B4 ZnO, cadmium incorporated on the zinc sublattice by DD-RSH-CAM -> r_min(Cd–O), charge state q = +2 2.06 Å, off-centre displacement of the Cd atom at charge +2 0.59 Å, r_min(Cd–O), charge state q = 0 2.14 Å, off-centre displacement of the Cd atom at charge 0 0.01 Å
hexagonal La2O3 (space group P-3m1), Cd on La's site by DFT (r2SCAN) -> r_min(Cd–O), charge state q = +1 2.15 Å, off-centre displacement of the Cd atom at charge +1 0.47 Å, r_min(Cd–O), charge state q = -1 2.20 Å, off-centre displacement of the Cd atom at charge -1 0.31 Å, r_min(Cd–O), charge state q = -3 2.62 Å, off-centre displacement of the Cd atom at charge -3 0.29 Å
monoclinic Ga2O3, cadmium incorporated on the gallium sublattice, 4i lattice site, nearest-neighbour shell of 6 O atoms, mean separation 2.00 Å by DFT (r2SCAN) (remark: this charge state isn't settled) -> r_min(Cd–O), charge state q = +1 2.09 Å, off-centre displacement of the Cd atom at charge +1 0.03 Å, r_min(Cd–O), charge state q = -1 2.15 Å, off-centre displacement of the Cd atom at charge -1 0.11 Å
B-Ta2O5 (space group C2/c, No. 15), cadmium incorporated on the tantalum sublattice by DFT (r2SCAN) -> r_min(Cd–O), charge state q = +3 2.09 Å, off-centre displacement of the Cd atom at charge +3 0.15 Å, r_min(Cd–O), charge state q = +2 2.13 Å, off-centre displacement of the Cd atom at charge +2 0.31 Å, r_min(Cd–O), charge state q = +1 2.12 Å, off-centre displacement of the Cd atom at charge +1 0.19 Å
sinoite (Si2ON2), cadmium incorporated on the silicon sublattice by hybrid DFT (HSE06) (remark: this charge state isn't settled) -> r_min(Cd–O), charge state q = -1 2.00 Å, off-centre displacement of the Cd atom at charge -1 0.34 Å, r_min(Cd–O), charge state q = -2 2.03 Å, off-centre displacement of the Cd atom at charge -2 0.29 Å, r_min(Cd–N), charge state q = -4 2.18 Å, off-centre displacement of the Cd atom at charge -4 0.80 Å
orthorhombic HfO2 (space group Pca2_1, No. 29), cadmium incorporated on the hafnium sublattice by DD-RSH-CAM (remark: this charge state isn't settled) -> r_min(Cd–O), charge state q = +2 2.15 Å, off-centre displacement of the Cd atom at charge +2 0.12 Å
cubic MgO (space group Fm-3m, No. 225), cadmium incorporated on the magnesium sublattice by DD-RSH-CAM (remark: this charge state isn't settled) -> r_min(Cd–O), charge state q = +2 2.13 Å, off-centre displacement of the Cd atom at charge +2 0.00 Å, r_min(Cd–O), charge state q = 0 2.22 Å, off-centre displacement of the Cd atom at charge 0 0.00 Å, r_min(Cd–O), charge state q = -1 2.29 Å, off-centre displacement of the Cd atom at charge -1 0.00 Å
tetragonal ZrO2 (space group P4_2/nmc, No. 137), cadmium incorporated on the zirconium sublattice by hybrid DFT (HSE06) (remark: this charge state isn't settled) -> r_min(Cd–O), charge state q = +2 2.23 Å, off-centre displacement of the Cd atom at charge +2 0.04 Å, r_min(Cd–O), charge state q = 0 2.21 Å, off-centre displacement of the Cd atom at charge 0 0.04 Å, r_min(Cd–O), charge state q = -2 2.22 Å, off-centre displacement of the Cd atom at charge -2 0.00 Å